Computed values

r²SCAN ΔSCF on r²SCAN+rVV10 geometries predicts that a surface W atom (bonded to 10 W, and to Mo of the adsorbate; level with the adsorbate-free surface's top heavy atom) beside reacted Mo(NtBu)2(NMe2)2 (split into C10H24MoN3 (on W) and C2H6N (on W)) on bare W(110) surface (coverage 0.67 per nm²) (remark: its lab check passed, but had no case like this; other products may be lower) has an EB(W 4f7/2) (EF = 0, calibrated to one experimental line) of 31.06 eV, a W 4f7/2 binding energy shift relative to the substrate peak of -0.33 eV, an initial-state part of BE(W 4f7/2) − BE(substrate W 4f7/2) of -0.28 eV and a W 4f7/2 core-level shift from the substrate line (final-state part only) of -0.05 eV.